* Ru2Mg2O8ClF (Cm, no. 8): rev-vdW-DF2 density of states within about 0.4 eV of the Fermi level 0.501 states/eV per atom, spin polarisation near the Fermi level 38.53 %, largest spin moment on one atom 0.492 μB
* Ba2Au2Ag2SnGe3 (C2): DFT (PBEsol) density of states within about 0.4 eV of the Fermi level 0.369 states/eV per atom, shear modulus (Hill average) 33.54 GPa, Young's modulus (Hill average) 86.58 GPa, highest zone-centre vibration of the computed cell 203.5 cm⁻¹, Poisson's ratio (Hill average) 0.291, longitudinal speed of sound in a polycrystal 3.594 km/s
* AlTi3Ru2 (Amm2, no. 38): DFT (r2SCAN) density of states within about 0.4 eV of the Fermi level 1.001 states/eV per atom, highest zone-centre vibration of the computed cell 363.7 cm⁻¹, energy of mixing from RuAl2 and RuTi2 in the I4/mmm structure 20.48 meV/atom
* Zn2CuAu2Zr (C2/m, no. 12): HSEsol density of states within about 0.4 eV of the Fermi level 0.435 states/eV per atom